Calculated properties

1. Co3Ag2Cu2 [I4mm], (100) surface, 5.3 Å film: BLYP work function φ 4.01 eV
2. tetragonal SnRu₅Hf₄(110) surface [P4/mmm, tetragonal], 9.1 Å thick film: r2SCAN+SOC work function φ 4.43 eV